{"formula": "CaTiN2", "sg": "P4/nmm", "xc": "HSE06", "calculated VBM–CBM gap [eV]": 1.94}
{"formula": "LaAlGe2O7", "sg": "P21/c", "xc": "r2SCAN+rVV10", "density [g cm⁻³]": 5.16, "formation energy ΔE_cp relative to the most competing phases [meV/atom]": 11, "cohesive energy (E_coh) [eV per atom]": 5.99}
{"formula": "ordered K0.5Li0.5Te", "sg": "I-4m2", "xc": "r2SCAN+rVV10", "density [g cm⁻³]": 3.91, "formation energy ΔE_cp relative to the most competing phases [meV/atom]": 105, "cohesive energy (E_coh) [eV per atom]": 2.76}
{"formula": "Sr2Pt2Si", "sg": "C2/c", "xc": "r2SCAN+rVV10", "magnetic moment [μ_B/atom]": 0.00}
{"formula": "CePdAs", "sg": "P63/mmc", "case": "(10-12) surface", "xc": "r2SCAN+rVV10", "surface energy γ [J m⁻²]": 1.21}
{"formula": "Hf36RuSn18P17", "sg": "P-3m1", "case": "no spin", "xc": "r2SCAN", "calculated VBM–CBM gap [eV]": 0.00}
{"formula": "Ba3In4O9", "sg": "R32", "xc": "HSE06", "calculated lowest direct bandgap [eV]": 3.08, "calculated E_gap with SO coupling [eV]": 3.08}
{"formula": "MgZrO3", "sg": "I4/mcm", "xc": "HSE06", "V/N [Å3/atom]": 12.4}